{"formula": "amorphous InGaZnO4 (cooled at 270 K/ps)", "case": "Ga atom (bonded to 4 O; 3.58 Å from the defect) at an O vacancy holding one H (charge +1; as H on metal; the missing O was bonded to 1 In, 1 Ga and 1 Zn; nearest metals Ga at 2.0 Å, In at 2.1 Å, Zn at 2.7 Å, In at 3.1 Å and Ga at 3.4 Å)", "xc": "LAK on r²SCAN geometries", "remark": "such values missed their lab check; a learned potential made the glass", "⁷¹Ga quadrupolar coupling constant C_Q [MHz]": 11.9}